amorphous InGaZnO4 of low density (4.75 g/cm³), O atom (bonded to 1 Ga and 2 Zn; 2.65 Å from the defect) at an O vacancy holding two H (charge +2; as one H on metal and a hydroxyl; the missing O was bonded to 1 In and 3 Zn; nearest metals Zn at 1.9 Å, In at 1.9 Å, Zn at 2.0 Å, Zn at 3.1 Å and Zn at 3.2 Å)
functional: LAK on r2SCAN geometries
remark: such values missed their lab check; a learned potential made the glass
quadrupole coupling C_Q of ¹⁷O: 4.55 MHz